First-principles data

Si on Hf's site next to interstitial Li in monoclinic HfO2 (space group P21/c) (charge +1) was studied in r²SCAN, where its Bader charge of Hf (one atom 3.8 Å from the defect's centre) equals 2.64 e and its Bader charge of O (one atom 3.9 Å from the defect's centre) equals -1.35 e.
Within ωB97M-V/C-PCM//B3LYP-D4, aqueous scission of the Si-Si bond in SiF2-Si by HF together with H3O⁺ on the edge of a 10-atom silicon cage terminated with H, a cluster model of Si (100) (3 extra explicit H2O, [preassociated etchant] = 1 M, associative mechanism) (remark: this method missed its lab check) is found to have a Gibbs energy of the reactant complex relative to the separated reactants (25 °C) of 45.2 kJ/mol, a Gibbs energy of the first transition state relative to the separated reactants (Si-F forms and H transfer, 25 °C) of 65.1 kJ/mol, a Gibbs energy of the first intermediate relative to the separated reactants (adduct, 25 °C) of 71.2 kJ/mol, a Gibbs energy of the second intermediate relative to the separated reactants (with the bond broken and a new group on the center, 25 °C) of 118.7 kJ/mol, a Gibbs energy of the third transition state relative to the separated reactants (2 H transfers, 25 °C) of 120.9 kJ/mol and a Gibbs energy of the product complex relative to the separated reactants (25 °C) of -79.9 kJ/mol.
Solute Zn atoms in cubic NiSi2 (nickel disilicide) (space group #225) (rich limits from the elemental reference phases or the onset of spontaneous vacancy formation, neglecting secondary compound phases) was studied in RPBE on r2SCAN geometries (remark: the same calculation in r2SCAN missed its lab check; this route is in doubt), where its equilibrium activation energy of diffusion by Si vacancies, from its most stable site (Ni-rich) equals 1.52 eV and its equilibrium activation energy of diffusion by Si vacancies, from its most stable site (Si-rich) equals 1.99 eV.
Within r2SCAN+rVV10, Na/m-ZrO2(-111) (single adatom, clean surface) is found to have a distance to the nearest O atom (at the easiest hop's saddle) of 2.43 Å, a height above the clean surface's outermost atom (at the easiest hop's saddle) of 1.61 Å, a Bader charge (at the easiest hop's saddle) of 0.65 e and a magnitude of its Hirshfeld spin moment (at the easiest hop's saddle) of 0.37 μB.
Within r2SCAN on HSE06 geometries, a substitutional rhodium impurity at the silicon site in 4H-silicon carbide (space group #186) (4H polytype, charge -1, spin 1, on the hexagonal site of Si, about Cs symmetry, nucleus: C with 4 Si at 1.88 to 1.90 Å, 4.76 Å from the atom with the most spin) (remark: the ground state is unsure) is found to have a net spin on the atom (in its Voronoi cell) of 0.022 electrons.
Within HSE06 ΔSCF on r2SCAN geometries, an O atom (of a hydroxyl; neighbours Zn at 2.25 Å (which has 4 O), In at 2.25 Å (4 O), In at 2.40 Å (6 O); H at 0.973 Å; 0.97 Å from the defect) at interstitial H (charge -1; as a hydroxyl; nearest metals Zn at 2.5 Å, Zn at 2.7 Å, In at 2.8 Å, In at 2.8 Å and In at 2.9 Å) in a-InZnO (In:Zn = 5:1) (remark: a learned potential made the glass; it may ionize in a larger cell; metals trap two of the electrons, and in HSE06 such forms are almost never as stable as charge +1; without the cell's charged background, about 0.2 eV higher per unit of positive charge) is found to have a core-level O 1s binding-energy shift (relative to its element's mean in the defect-free film) of 1.33 eV.
The metal atom (of those within 4 Å) whose 1s level changes most at an O vacancy (charge +2) in non-crystalline InGaZnO4 was studied in HSE06 ΔSCF on r2SCAN geometries (remark: not checked against measurements; a learned potential made the glass; without the cell's charged background, about 0.2 eV higher per unit of positive charge; some sites include a lasting rearrangement of the glass), where its core-level In 3d binding-energy shift (relative to its element's mean in the defect-free film, mean over 24 sites where that is In) equals 0.46 eV, its core-level In 3d binding-energy shift (relative to its element's mean in the defect-free film, lowest of 24 sites where that is In) equals -0.15 eV and its core-level In 3d binding-energy shift (relative to its element's mean in the defect-free film, highest of 24 sites where that is In) equals 0.90 eV.
A substitutional fluorine impurity at the oxygen site neighboring a substitutional fluorine impurity at the oxygen site in orthorhombic Si2N2O (disilicon dinitride oxide) (space group #36) (most stable configuration of each charge state) was studied in r²SCAN (remark: not checked against measurements), where its lowest principal value of the elastic dipole (positive if it expands the crystal) (charge 0) equals -14.4 eV, its middle principal value of the elastic dipole (positive if it expands the crystal) (charge 0) equals -0.8 eV and its highest principal value of the elastic dipole (positive if it expands the crystal) (charge 0) equals 1.7 eV.
A neutral N atom on Si's site in H-covered Si(001)-2×1, strained by +3.0% in its plane (2.51 nm² surface cell) was studied in RPBE//r2SCAN+rVV10 (remark: r2SCAN+rVV10 missed its lab check; includes a rearrangement of the surface), where its segregation energy from the ninth atomic layer to the top atomic layer (negative if favourable) equals -0.96 eV, its segregation energy from the ninth atomic layer to the third atomic layer (under a dimer row) (negative if favourable) equals -0.53 eV, its segregation energy from the ninth atomic layer to the fourth atomic layer (between the dimer rows) (negative if favourable) equals 0.19 eV and its segregation energy from the ninth atomic layer to the fourth atomic layer (under a dimer row) (negative if favourable) equals -0.26 eV.
Within r2SCAN+rVV10, hexagonal WSe2 (tungsten diselenide) (space group #194) (2H, relaxed (pure) shear in the (0001)[2-1-10] system) is found to have a volume change (at 8.8% shear strain) of 1.5 % and a volume change (at 10.5% shear strain) of 1.8 %.
Within HSE, an O vacancy with added NH near the interface of orthorhombic HfO2(100) on amorphous SiO2 (0.3 Å into the orthorhombic HfO2 from interface 1) (remark: one site in one model; not checked against measurements) is found to have a passivation reaction energy (negative if exothermic) exchanging atoms with N2 molecules and H2 molecules (Fermi level at mid-gap of orthorhombic HfO2) of -1.26 eV and a passivation reaction energy (negative if exothermic) from NH3, releasing H2 (Fermi level at mid-gap of orthorhombic HfO2) of -0.15 eV.
Within HSE06//r2SCAN+rVV10, the reaction 1/2 Br2(g) → Br(surface) on Br/InP(110) with 16.3 Br atoms nm⁻² adsorbed on the originally clean surface (1.47 nm² surface cell) (remark: r2SCAN+rVV10 missed its lab check on metals; a lower structure may exist; a rebuilt layer, which a real surface needn't reach) is found to have a mean reaction energy (from zero up to this coverage) of -1.01 eV and a mean reaction energy (from 12.2 per nm² up to this coverage) of -0.55 eV.
Within ωB97M-V//r2SCAN+rVV10 with a CCSD(T) cluster correction, the ligand transfer F* + Ga(CH3)3 → CH3* + GaF(CH3)2, which hands CH3 to a top Si atom (originally bonded to 3 O and 1 F) on amorphous SiO2 (4.1 F nm⁻²) (1.45 nm² surface cell) (remark: not checked against measurements; one patch of a glass that a learned potential made; the surface is metastable, as it has a lower form) is found to have an adsorption energy before reaction (negative if bound) of -0.61 eV, a reaction energy (from the separated reactants to the separated products) of 0.16 eV, a reaction energy (from the separated reactants to the adsorbed products, before desorption) of -0.40 eV and a desorption energy of the gaseous product of 0.56 eV.
Within r2SCAN+rVV10, single calcium adatom on suspended monolayer ZrS2 (1T polytype) without defects (remark: not checked against measurements; may not be converged; assumes that the spin changes freely) is found to have a barrier to pass through the sheet from where it lands of 4.82 eV.
the Si–O bond-breaking reaction in H3PO4-assisted aqueous hydrolysis of a low-k organosilicate, modeled by the Si(CH3)3-OH cluster (1 M etchant, 3 more waters treated explicitly, direct channel with no intermediate adduct, distinct from the lowest-lying path found) was studied in ωB97M-V/C-PCM//B3LYP-D4 (remark: this method missed its lab check), where its Gibbs energy barrier at 25 °C (largest rise from the reactants or any minimum reached first) equals 87.0 kJ/mol.
Within HSE06 on r2SCAN geometries, a Zn atom (bonded to 4 O; 2.10 Å from the defect) at an O vacancy holding one H (charge +1; as H on metal; the missing O was bonded to 1 Ga and 2 Zn; nearest metals Ga at 1.7 Å, Zn at 2.0 Å, Zn at 2.1 Å, Ga at 3.0 Å and Zn at 3.4 Å) in a-GaZnO (Ga:Zn = 1:2) (remark: such values missed their lab check; a learned potential made the glass) is found to have a quadrupole coupling C_Q of ⁶⁷Zn of 29.5 MHz.
a missing Si atom near the SiO2/4H-SiC(1-100) interface (0.2 Å into the 4H-SiC from interface 2, at a site bonded to 3 C + 1 O, Fermi level at the VBM of 4H-SiC, against Si) was studied in r²SCAN (remark: one site in one model; the defect moves or rebonds away from this site; not checked against measurements), where its formation energy (charge +2) equals 6.08 eV, its formation energy (charge +1) equals 6.75 eV and its formation energy (charge 0) equals 8.07 eV.
Within r2SCAN+rVV10, a shorted capacitor of wurtzite Al0.67Sc0.33N (0001) between Ti-ended TiN(111) electrodes (8 cation planes thick, ordered alloy with zigzag chains of the rarer cation, rock-salt TiN strained to fit the film, abrupt single-domain model, polarized from bottom to top, with one N moved from the film's outermost layer into the electrode at the bottom interface, one per 55 Å², neutral cell, planes counted from the interface that the polarization points away from) (remark: not checked against measurements; the electrode is strained by up to 5.6%) is found to have a density of states at the Fermi level in cation plane 1 of 0.085 per eV per cation, a density of states at the Fermi level in cation plane 2 of 0.011 per eV per cation, a density of states at the Fermi level in cation plane 3 of 0.0016 per eV per cation, a density of states at the Fermi level in cation plane 4 of 0.00025 per eV per cation, a density of states at the Fermi level in cation plane 5 of 0.00023 per eV per cation and a density of states at the Fermi level in cation plane 6 of 0.00093 per eV per cation.
Within RPBE//rev-vdW-DF2, the transfer of one hydrogen atom from H2O* to the surface, leaving OH*, on Ru(10-15) initially covered with 1.8 Cp rings/nm² (surface cell area 1.69 nm²) (remark: the clean surface's cell may differ in width) is found to have an energy of the transition state less that on the clean surface, both relative to the gas of 0.25 eV.
A C atom (bonded to H, 2 C and Hf) of intact adsorbed HfCp(NMe2)3 on hydroxylated wurtzite ZnO(0001) surface with 5.6 OH per nm² in bridge sites (at a coverage of 0.92/nm²) was studied in PBEsol ΔSCF on r2SCAN+rVV10 geometries (remark: not checked against measurements; the slab has an unscreened polarization field; partly dissociated, with a bond stretched by over 18%; a bond of the surface opens), where its core-level C 1s binding-energy shift (relative to C bonded to H, 2 C and Hf in gaseous HfCp(NMe2)3) equals -3.48 eV.
the reaction Mo(CH2CHCH2)Cp(CO)2* → Mo(CH2CHCH2)(CO)2* + (Cp)* on Mo(321) precovered with 10.8 H per nm² (surface cell area 1.67 nm²) was studied in RPBE//rev-vdW-DF2 (remark: the barrier may be too high, as the path starts above the reactants' lowest state; the clean surface was searched harder than the layer), where its energy of the transition state less that on the clean surface, both relative to the gas equals 2.94 eV.
Within r²SCAN, a substitutional magnesium impurity at the boron site neighboring boron on the nitrogen site in h-boron nitride (at the measured lattice, charge -1, atom: Mg with 3 N at 1.93 to 2.24 Å and 1 B at 2.31 Å, part of the defect) (remark: leaves out electrons in basins with no nucleus) is found to have a Bader charge of Mg (ground state) of 1.61 e.
an extra Li atom in amorphous Ti42Si8N50 (relaxed from the largest voids, mean over sites) was studied in r²SCAN (remark: this method missed its lab check; a learned potential made the glass; the glass settled further at some sites; single hops understate the barrier to diffusion), where its barrier of the easiest single hop equals 1.31 eV and its solution energy at the easiest hop's saddle (against bulk Li) equals 0.28 eV.
A substitutional gallium impurity at the aluminum site neighboring a substitutional chlorine impurity at the oxygen site in α-alumina (most stable configuration of each charge state) was studied in HSE (remark: not checked against measurements), where its relaxation volume (charge +2, Fermi level at the valence band top) equals 16.8 Å³ and its relaxation volume (charge +2, Fermi level at the conduction band bottom) equals 33.3 Å³.